{"formula": "YAlGe", "sg": "Cmcm", "xc": "r²SCAN", "r2SCAN product λ⟨ω²⟩ of EPC constant and mean square phonon frequency [meV²]": 138, "r2SCAN logarithmically averaged phonon energy ħω_log [meV]": 19.7}
{"formula": "TaGa3", "sg": "I4/mmm", "xc": "r²SCAN", "r2SCAN product λ⟨ω²⟩ of EPC constant and mean square phonon frequency [meV²]": 49, "logarithmic average phonon frequency ω_log [meV]": 15.7}
{"formula": "LaGeH", "sg": "Cmcm", "xc": "r²SCAN", "r2SCAN product λ⟨ω²⟩ of EPC constant and mean square phonon frequency [meV²]": 427, "logarithmic average phonon frequency ω_log [meV]": 19.1}
{"formula": "intermetallic CaTiPd2", "sg": "P4/mmm", "xc": "r²SCAN", "r2SCAN product λ⟨ω²⟩ of EPC constant and mean square phonon frequency [meV²]": 92, "r2SCAN logarithmically averaged phonon energy ħω_log [meV]": 13.2}
{"formula": "magnesium aluminum boride (MgAl2B6)", "sg": "P6/mmm", "xc": "r²SCAN", "r2SCAN product λ⟨ω²⟩ of EPC constant and mean square phonon frequency [meV²]": 1209, "logarithmic average phonon frequency ω_log [meV]": 53.5}
{"formula": "intermetallic HfZrCu", "sg": "P4/nmm", "xc": "r²SCAN", "r2SCAN product λ⟨ω²⟩ of EPC constant and mean square phonon frequency [meV²]": 75, "r2SCAN logarithmically averaged phonon energy ħω_log [meV]": 11.8}
{"formula": "NaBa3N", "sg": "P63/mmc", "xc": "r²SCAN", "r2SCAN product λ⟨ω²⟩ of EPC constant and mean square phonon frequency [meV²]": 48, "r2SCAN logarithmically averaged phonon energy ħω_log [meV]": 6.3}
{"formula": "zirconium titanium arsenide (ZrTiAs)", "sg": "I4/mmm", "xc": "r²SCAN", "r2SCAN product λ⟨ω²⟩ of EPC constant and mean square phonon frequency [meV²]": 151, "logarithmic average phonon frequency ω_log [meV]": 23.3}